First-principles data

Calculations on Cs2PbCdBr5Cl [Pmmm, orthorhombic] with SevenNet-0 (machine-learned potential) (remark: doubtful: the cell and its end members may not have kept one structure) yield an energy of mixing from Cs2PbCdBr6 and Cs2PbCdCl6 in the P4/mmm structure of 10.37 meV/atom.